Simulation summary

Q: What does r2SCAN+rVV10 give for polar orthorhombic (Pca21) Hf0.5Zr0.5O2 with S on 6.25% of the anion sites (0 GPa, Hf16Zr16O60S4 quasirandom supercell, single configuration, single domain, 1-axis on the long axis, 3-axis on the polarization vector as defined from cubic fluorite) (remark: not checked against measurements)?
A: The piezoelectric coefficient e33 is -1.83 C m⁻², the piezoelectric coefficient e31 is -1.09 C m⁻², the piezoelectric coefficient e32 is -1.54 C m⁻², the piezoelectric coefficient e15 is -0.09 C m⁻² and the piezoelectric coefficient e24 is 0.68 C m⁻².

Task: estimate the r2SCAN+rVV10 result for one Fe atom on free-standing monolayer 1H-MoS2 with one Mo vacancy (at its deepest site).
Answer: atom-to-midplane distance of the sheet 0.00 Å, electrons lost by Fe according to Bader charge analysis 0.88 e, local magnetic moment on the Fe atom from Hirshfeld partitioning 1.43 μB, M_tot 2 μB and nearest-neighbor Fe–S distance 2.28 Å

Q: What does r2SCAN + T-matrix and Boltzmann transport give for a Zn interstitial in magnesia (space group Fm-3m, No. 225) ([defect] = 1×10²⁰ cm⁻³, q = +2, ignoring scattering from mobile carriers) (remark: this method missed its lab check on dopants that give free carriers; the defect's scattering is probably a little low)?
A: The κ_L (300 K, massless defect, IFC perturbation only) is 32.6 W/m-K.

Q: What does RPBE-D3//r2SCAN+rVV10 give for pyridine adsorbed on bare AlN(10-10) (coverage 1.08 per nm², intact) (remark: not checked against measurements)?
A: The adsorption energy, defined as E(adsorbate/surface) − E(surface) − E(free adsorbate) is -1.76 eV.

Task: estimate the vdW-DF2 result for BCl3 on clean Ru(0001) (not dissociated, surface concentration 0.99E14 cm-2) (remark: at best metastable, as a reacted form is lower in r2SCAN+rVV10).
Answer: shortest bond length between an B atom of the adsorbate and an Ru atom of the surface 2.22 Å

Q: What does transition-state theory on optB88-vdW//r2SCAN+rVV10 give for (dimethylamino)trimethylsilane adsorbed on OH-terminated 4H-SiC(0001) (one OH per surface Si atom) (10 Pa gas pressure, 0.98 nm² cell) (remark: not checked against measurements; on the hexagonally stacked one of this polytype's two terraces)?
A: The log10 of the fractional coverage of physisorbed or chemisorbed intact molecules in equilibrium with the gas at 250 °C, not counting reactions is -7.1.

Q: What does hybrid DFT (HSE06) give for P incorporated on the O sublattice in α-aluminum oxide (total spin moment of 1 μB in the +4 charge state and 0 μB in the +3 charge state) (remark: it has rearranged away from the named sites; an unsure charge correction)?
A: The (4+/3+) CTL above the VBM is 2.99 eV and the (4+/3+) CTL below the CBM is 5.12 eV.

Q: What does scalar-relativistic CCSD(T) give for an isolated neutral Rh–Lu atom pair (lowest-energy state found, with respect to the isolated atoms) (remark: not checked against measurements; less sure, as one determinant describes the pair poorly)?
A: The E_int at R = 1.5 Å is 12.36 eV and the E_int at R = 1.6 Å is 4.966 eV.

Task: estimate the DFT (r2SCAN) result for an O atom (bonded to 1 In and 2 Ga; 3.26 Å from the defect) at an O vacancy holding one H (charge +1; as H on metal; the missing O was bonded to 3 In and 1 Ga; nearest metals Ga at 1.8 Å, In at 2.3 Å, In at 2.4 Å, Ga at 3.2 Å and In at 3.3 Å) in amorphous ternary oxide containing indium and gallium in a mole ratio of 1 to 1 (remark: not checked against measurements; a learned potential made the glass; without the cell's charged background, about 0.2 eV higher per unit of positive charge; with the core hole its sign may differ).
Answer: initial-state contribution to the O 1s binding energy shift from the average over O atoms in the defect-free film -0.20 eV and O 1s binding energy shift without final-state effects, relative to the same atom in the absence of the defect -0.21 eV

Q: What does HSE06-D3(BJ)//r2SCAN+rVV10 give for the reaction Hf(PEt3)* + 4 Cl* → Hf vacancy + HfCl4(PEt3)(g) at a top Hf atom (originally bonded to 4 O and 3 Cl) on chlorinated monoclinic HfO2(-111), with 9.2 Cl per nm² (1.31 nm² cell) (remark: not checked against measurements; a state may be metastable; includes the strain of a crowded layer; may include a rearrangement of the surface)?
A: The energy to desorb the etch product is 2.25 eV.

Q: What does one-shot HSE06 on r2SCAN+rVV10 orbitals and geometries give for a free-standing (11-20) film of 4 cation layers cut from hexagonal (P-3m1) La2O3 (bare slab, Miller indices for a 3.9 × 3.9 × 6.1 Å cell) (remark: not checked against measurements; the k-mesh can miss a band edge)?
A: The EA (bulk band edge, mean of both faces) is -0.40 eV.

Task: estimate the DFT (r2SCAN) result for polar orthorhombic (Pca21) ZrO2 with B on 6.25% of the cation sites and compensating vacancies on 1.56% of the O sites (zero stress, single Zr30B2O63 SQS, homogeneous polarization switching via the tetragonal phase) (remark: not checked against measurements; the tetragonal structure is distorted).
Answer: energy difference between the reversed and initial states at fixed dopant positions 6.9 meV per formula unit and ferroelectric polarization P_s along c, half of the total reversal 2P_s 44.3 μC/cm²

Task: estimate the r2SCAN+rVV10 result for 1T-HfSe2 monolayer, free-standing, with one top-side Se point vacancy and one Sb atom (adsorbed from above) (remark: the spin state depends on the k-mesh).
Answer: local magnetic moment on the Sb atom from Hirshfeld partitioning 0.38 μB and M_tot 1 μB

Q: What does PBE0-D3(BJ)/SMD//B3LYP-D4 give for NH2O⁻-mediated Si–N bond breaking in the SiF3-NHSiH3 cluster model of silicon nitride in water (plus 3 explicit H2O, etchant conc. 1 M, proceeding associatively) (remark: this method missed its lab check; ωB97M-V's Si-N barriers are far below those from measured etch rates)?
A: The effective activation Gibbs energy at 25 °C (maximum rise above the lowest preceding minimum, reactants included) is 43.5 kJ/mol and the common logarithm of the transition-state theory (TST) rate per bond per second in 1 molar etchant at 25 °C is 5.2.

Q: What does HISS give for interstitial O2 in low-density a-InGaZnO4 (5.53 g/cm³) (remark: a learned potential made the glass; not checked against measurements, and a related check on crystals missed)?
A: The standard deviation σ of the (0/-2) transition energy level over sites adjoining voids is 0.27 eV, the standard deviation σ of the (0/-1) transition energy level over sites adjoining voids is 0.46 eV and the standard deviation σ of the (-1/-2) transition energy level over sites adjoining voids is 0.26 eV.

Task: estimate the HSE06 on r2SCAN+rVV10 geometries result for La-doped layered hexagonal Al0.67Sc0.33N (8.33% of cation sites, layers held flat) (on a wurtzite-phase (0001) template at 0% epitaxial strain, single quasirandom Al28Sc16La4N48 supercell) (remark: not checked against measurements).
Answer: relative energy with respect to the wurtzite film 302.4 meV per formula unit

Task: estimate the DFT (r2SCAN) result for C incorporated on the O sublattice neighboring Mg incorporated on the Zr sublattice in m-zirconium dioxide (charge state +2, at the O site coordinated by 3 Zr at 2.05–2.16 Å) (remark: such values missed their lab check).
Answer: ΔE_B(O 1s) w.r.t. perfect bulk (initial-state approx., 1 atom, 4.1 Å from defect center) 0.77 eV

Task: estimate the r2SCAN+rVV10 on rev-vdW-DF2 geometries result for an ordered monolayer of the thiol C6H5F9S (R-SH → RS* + ½ H2, R = 1H,1H,2H,2H-perfluorohexyl) on W(110) (clean surface) (2.83 molecules/nm², 1 per cell) (remark: this kind of calculation missed its lab check; such changes were mostly too negative).
Answer: overlayer-induced change in work function ΔW -0.34 eV

Task: estimate the DD-PBE0 on r2SCAN+rVV10 geometries result for perovskite CaTiO3 ((001) film at +2% biaxial strain, space group Pmn21) (remark: not checked against measurements).
Answer: theoretical band-gap energy 4.23 eV

Task: estimate the HISS result for interstitial H near the interface of Si3N4 on the polar faces of Al0.25Ga0.75N (5.0 Å into the amorphous Si3N4 from interface 1, the metal face, (0001), of Al0.25Ga0.75N against Si3N4, bonded to 1 N at charge +1, bonded to 1 Si at charge -1, Fermi level at the VBM of Al0.25Ga0.75N, against H2 molecules) (remark: one site in one model; its depth differs with its charge; not checked against measurements).
Answer: defect formation energy E_f for q = +1 -3.32 eV

Task: estimate the ωB97M-V//ωB97X-D3(BJ) result for the gas-phase dissociative electron attachment e⁻ + GaCl(NMe2) → GaCl + NMe2⁻ (remark: not checked against measurements).
Answer: thermochemical reaction threshold ΔE(0 K) 0.27 eV

Task: estimate the DFT-PBEsol result for Ta substituting for Ru at the Σ5 (310)[001] symmetric tilt grain boundary in CsCl-type RuAl (one solute atom per 0.84 nm²) (remark: not checked against measurements).
Answer: change in ideal work of separation per segregant atom, Rice-Wang thermodynamic model, segregant at its most favourable site on either fracture surface (negative if embrittling) -0.45 eV

Q: What does a collision-limit estimate on ωB97M-V//PBE0-D3(BJ) give for the gas-phase reaction MgBr2 → MgBr + Br (remark: not checked against measurements)?
A: The upper-bound log10 k(p→∞) at 200 °C, with k in s⁻¹ is -27.2, the upper-bound log10 k(p→∞) at 300 °C, with k in s⁻¹ is -19.6 and the upper-bound log10 k(p→∞) at 400 °C, with k in s⁻¹ is -14.2.

Q: What does DFT (r2SCAN) give for rhodium interstitial in hydrogenated SiCN glass, 39 at.% hydrogen (charge q = +1, average of all cells) (remark: the glass is a bond-switching model)?
A: The Q_Bader(Rh) at the initial minimum of the migration path is -0.24 e, the total spin moment at the initial state (IS) of the hop is 0 μB, the closest-atom distance from Rh at the starting site for migration is 1.55 Å and the distortion energy of the amorphous matrix in the initial state of migration is 4.62 eV.